First-principles data

## gas-phase ligand exchange Ni(CH2CHCH2)Cp + Zn(C2H5)2 → Ni(C2H5)Cp + Zn(CH2CHCH2)(C2H5)
ωB97X-D3(BJ) results
activation entropy at 298 K and 1 bar (from separated reactants, singlet path): -207.8 J/(mol K)
zero-point contribution to the activation enthalpy (from separated reactants, singlet path): 3.3 kJ/mol

## gas-phase protolysis Mo(CH2CHCH2)Cp(CO)2 + HCl → Mo(CH2CHCH2)Cl(CO)2 + CpH
ωB97X-D3(BJ) results
activation entropy at 298 K and 1 bar (from separated reactants, singlet path): -143.4 J/(mol K)
zero-point contribution to the activation enthalpy (from separated reactants, singlet path): 3.8 kJ/mol